Calculations on a native N interstitial next to Al-site Y in wurtzite AlN (P63mc) (charge 0, spin 1/2, about Cs symmetry, nucleus: N with 4 Al at 1.85 to 1.91 Å, 2.72 Å from the atom with the most spin, mean of 2 alike) with PBEsol on HSE06 geometries yield an isotropic ¹⁴N hfcc of 2.29 MHz, a nitrogen-14 anisotropic hyperfine parameter (A∥ − a)/2 of 0.99 MHz, an e²Qq/h (¹⁴N) of -0.63 MHz and an atomic spin population (Voronoi partitioning) of 0.017 electrons.
With ωB97M-V//ωB97X-D3(BJ) (ωB97X-V for some structures), we obtain for the gas-phase reaction WCl5 + cyclo[OSiH2OSiH2OSiH2OSiH2] → W(OSiH2OSiH2OSiH2OSiH2Cl)Cl4 (second reactant: a molecular model of a siloxane ring of four Si; surface modeled: silica) (remark: not checked against measurements; strong spin-orbit coupling is left out) a Δ‡H at 298 K (doublet PES, referenced to separated reactants) of 18.9 kJ/mol.
With r²SCAN+rVV10, we obtain for Mn_6 on the α-cristobalite SiO2(101) surface, surface F concentration 4.9 nm⁻² (energetically preferred 3D or upright adsorption geometry) (remark: its magnetic state differs between methods) a r_min(Mn-Mn) within the cluster of 2.31 Å, a shortest bond length to surface O of 1.97 Å, a cluster net charge from Bader analysis of 1.06 e, a cluster net spin magnetic moment from Hirshfeld analysis of 11.9 μ_B and an adhesion energy relative to the free cluster frozen in its supported geometry (positive = bound) of 1.45 eV.
Calculations on ZrO2 (polar orthorhombic, No. 29) doped with Al on 3.12% of cation sites and Cl on 1.56% of anion sites (0 GPa, Zr31AlO63Cl quasirandom supercell, single configuration) with r²SCAN+rVV10 yield an average QTAIM atomic charge of Al of 2.58 e, an average QTAIM atomic charge of Zr of 2.69 e, an average QTAIM atomic charge of O of -1.35 e and an average QTAIM atomic charge of Cl of -0.77 e.